DFT results

Formula; Symmetry; Case; Functional; Result
W5Ge3; I4/mcm; (112) surface; r²SCAN; γ_surf 1.30 J/m2
PrCuCd; P-62m; -; r²SCAN; volume per atom 22.6 Å3/atom